First-principles data

At the VASP (PBEsol, Makov-Payne) level, HfO2 containing a three-coordinate vacancy with Δμ(O) set to −3 eV (remark: Fermi level 2 eV below the conduction edge) shows a formation energy (E_form) of 1.81 eV.